First-principles data

According to DFT-PBEsol, randomly placed V atoms on Rh sites in Rh [Fm-3m] (12.0 per 100 lattice sites) has a shortest V–V distance of 2.68 Å, a shortest V–Rh distance of 2.51 Å and a shortest Rh–Rh distance of 2.57 Å.